{"formula": "MgV2Ru3", "sg": "P4/mmm", "xc": "r²SCAN+rVV10", "net magnetic moment [μB per atom]": 0.00}
{"formula": "LiAgCl4", "sg": "C2/c", "xc": "r²SCAN+D4", "volume [Å³ per atom]": 22.5}